{"formula": "CoAgAl2", "sg": "P3m1", "xc": "MACE-MPA-0 (machine-learned potential)", "frequency of the lowest Γ-point optical mode (negative values denote imaginary frequencies) [1/cm]": 25.80}
{"formula": "WTiSi₂", "sg": "R3̄m, #166", "xc": "PET-OMat-S (machine-learned potential)", "frequency of the lowest Γ-point optical mode (negative values denote imaginary frequencies) [1/cm]": 109.7}
{"formula": "AlGaP₂", "sg": "P4̄m2, #115", "case": "-0.75% axial strain in the [110] direction", "xc": "LDA", "frequency of the lowest Γ-point optical mode (negative values denote imaginary frequencies) [1/cm]": 116.0}
{"formula": "Mg₅Se₄Te", "sg": "I4̄m2, #119", "xc": "PET-MAD-S 1.6 (machine-learned potential)", "frequency of the lowest Γ-point optical mode (negative values denote imaginary frequencies) [1/cm]": 49.21}
{"formula": "β-InSe", "xc": "PBE+D3(BJ)", "frequency of the lowest Γ-point optical mode (negative values denote imaginary frequencies) [1/cm]": 17.24}
{"formula": "Ga₂O₂Se", "sg": "I4/mmm, #139", "xc": "SevenNet-0 (machine-learned potential)", "frequency of the lowest Γ-point optical mode (negative values denote imaginary frequencies) [1/cm]": -131.1}
{"formula": "2H-GaAs", "case": "-1% isotropic strain within the (101̄0) plane", "xc": "Tersoff (force field)", "frequency of the lowest Γ-point optical mode (negative values denote imaginary frequencies) [1/cm]": 96.69}
{"formula": "CdHgSTe", "sg": "R3m, #160", "case": "P = 1 GPa", "xc": "MACE-MPA-0 (machine-learned potential)", "frequency of the lowest Γ-point optical mode (negative values denote imaginary frequencies) [1/cm]": 21.59}
{"formula": "K2TaNbO6", "sg": "P4/mmm", "case": "+1% biaxial strain in the (001) plane", "xc": "PBEsol", "frequency of the lowest Γ-point optical mode (negative values denote imaginary frequencies) [1/cm]": -222.9, "average ε∞": 6.070, "directionally averaged long-wavelength refractive index": 2.464, "experimental value": "KTa0.5Nb0.5O3 (alloy): refractive index 2.275 (film, at 488 nm)"}
{"formula": "cubic SrTiO₃", "sg": "Pm3̄m, #221", "xc": "PBEsol", "frequency of the lowest Γ-point optical mode (negative values denote imaginary frequencies) [1/cm]": -79.02}
{"formula": "cubic Laves phase YAl₂", "xc": "MACE-MPA-0 (machine-learned potential)", "frequency of the lowest Γ-point optical mode (negative values denote imaginary frequencies) [1/cm]": 113.9}
{"formula": "IrNiGeSi", "sg": "Pm, #6", "xc": "MACE-MPA-0 (machine-learned potential)", "frequency of the lowest Γ-point optical mode (negative values denote imaginary frequencies) [1/cm]": 89.46}